Simulation summary

According to r2SCAN+rVV10, an adsorbed palladium cluster of 3 atoms on single-layer WSe2 (lowest-energy isomer identified, without surface reaction) (remark: this method missed its lab check) has a binding energy per atom against isolated adatoms (positive if bound) of 0.23 eV, an energy to detach one atom as an isolated adatom of 0.56 eV and a binding energy per atom against free atoms (positive if bound) of 2.48 eV.
According to r2SCAN-D4//ωB97X-D3(BJ), the gas-phase dissociative ionization e⁻ + Ti(OEt)2 → Ti(OEt)⁺ + OEt + 2 e⁻ (remark: not checked against measurements; a structure keeps a stray imaginary mode) has a thermochemical threshold energy at 0 K of 10.76 eV.
According to r2SCAN-D4//PBE0-D3(BJ), the gas-phase reaction Cu(mmp) → Cu + mmp (mmp: 1-methoxy-2-methyl-2-propoxo) (remark: not checked against measurements) has a bond dissociation enthalpy at 298 K of 264.9 kJ/mol.
At the r²SCAN level, H substituting for Si in an off-center position in Rh1 Si1 (Pnma) (remark: not checked against measurements) shows a formation energy relative to that of H's most stable site (extreme Rh-rich limit, where a native defect costs no energy) of 0.00 eV, a formation energy relative to that of H's most stable site (extreme Si-rich limit, where a native defect costs no energy) of 2.50 eV and a formation energy relative to that of H's most stable site (chemical potentials midway between their two extremes) of 0.95 eV.
According to harmonic transition-state theory on RPBE//rev-vdW-DF2, EtCp + O → cyclo[C(CHCH3)CHCHCHCH] + OH (all species adsorbed on Rh(211)) has a log10 of the forward rate constant in s⁻¹ (200 °C, per site at unit coverages) of -1.0, a log10 of the forward rate constant in s⁻¹ (300 °C, per site at unit coverages) of 1.3, a log10 of the forward rate constant in s⁻¹ (400 °C, per site at unit coverages) of 3.0 and a log10 of the backward rate constant in s⁻¹ (300 °C, per site at unit coverages) of -0.2.
According to HISS, the fluorine-on-oxygen substitutional defect in amorphous indium-gallium-zinc oxide (In:Ga:Zn molar ratio of 2:1:3) (averaged over sites) (remark: a learned potential made the glass; not checked against measurements; some of its traps are shallow in r2SCAN, and may ionise in a larger cell) has a transition level below conduction band (+1/-1) of -0.75 eV.
According to ωB97M-V/C-PCM//B3LYP-D4 with no outer waters, the aqueous equilibrium [Ni(H2O)6]²⁺ + C6H5O7³⁻ ⇌ [Ni(C6H5O7)(H2O)3]⁻ + 3 H2O (ligand, in any protonation state: citrate) (remark: the same calculation in ωB97M-V/SMD missed its lab check) has a log10 of the binding constant at 25 °C of 31.5.
According to transition-state theory on ωB97M-V//r2SCAN+rVV10, tetrakis(dimethylamido)hafnium adsorbed on a full inhibitor layer of HCOOH (bound by HCOOH + OH* → CHO2* + H2O; 4.1 per nm²), less one molecule per cell, on a-SiO2 (4.1 OH/nm²) (1.45 nm² slab cell, gas phase at 10 Pa) (remark: not checked against measurements; one patch of a glass that a learned potential made; the slab has a lower form; with estimated vibrations) has a log10 of the equilibrium fractional coverage by the intact molecule, ignoring reactions (250 °C) of -7.9.
At the r2SCAN+rVV10 level, EtI adsorbed on bare RuO2(110) (associative (non-dissociative) adsorption at 0.85 nm⁻²) (remark: this method missed its lab check; the slab's magnetism is unchecked; the slab's magnetism is probably much exaggerated) shows an adsorption energy (negative if bound) of -1.42 eV.
According to r2SCAN+rVV10, a Br atom (bonded to Hf; one of 3 alike) of intact adsorbed HfBr4 on a-Al2O3 (7.2 OH/nm²) (coverage = 0.90/nm2) (remark: one small patch, and a learned potential made the glass; the surface is metastable, as it has a lower form; a bond of the surface opens) has a bond length Br-Hf of 2.54 Å and a height above the adsorbate-free surface's top heavy atom of 2.6 Å.
According to LAK on r2SCAN geometries, a Zn atom (neighbours O at 1.94, 1.94, 1.98 and 2.15 Å; H at 1.87 Å; nearest metal Ga at 2.98 Å; 1.87 Å from the defect) at interstitial H (charge 0; as H on metal; nearest metals Zn at 1.8 Å, Zn at 1.9 Å, Zn at 3.0 Å, Ga at 3.2 Å and Zn at 3.3 Å) in amorphous Ga-Zn-O with Ga:Zn = 1:1 (remark: a learned potential made the glass; the structure isn't a minimum in HSE06; the isotropic part lacks core polarization; this form is never the stable one in HSE06) has an isotropic ⁶⁷Zn hyperfine coupling of -45.8 MHz, a principal ⁶⁷Zn hyperfine value (smallest in size) of -31.3 MHz, a principal ⁶⁷Zn hyperfine value (middle in size) of -44.6 MHz and a principal ⁶⁷Zn hyperfine value (largest in size) of -61.6 MHz.
According to RPBE//rev-vdW-DF2, Ta(HBr)NBr4 adsorbed on N-terminated ε-TaN(10-11) (remark: the same calculation in rev-vdW-DF2 missed its lab check) has a formation energy (against Ta(s), HBr(g), NH3(g) and H2(g)) of -5.26 eV.